DFT results

DFT-HSE06 predicts that MgCdSSe (P3m1) (at 1 GPa) has a calculated bandgap energy of 2.26 eV.
vdW-DF-cx predicts that Ir₃Zn intermetallic (Cmmm) has a calculated bandgap energy of 0.00 eV.
AM05 gives double perovskite Ba₂ScNbO₆ a calculated bandgap energy of 2.69 eV.
DFT (LDA) gives the thallium zinc fluoride Tl₂ZnF₄ (I4/mmm) a calculated bandgap energy of 3.41 eV.